We ran PBE+U on Na2Li2InVO6 (space group Cm, monoclinic) (remark: doubtful: it includes the strain energy of another functional's geometry) and found that its energy of mixing from Li4InVO6 and Na4InVO6 in the Cm structure is 53.32 meV/atom.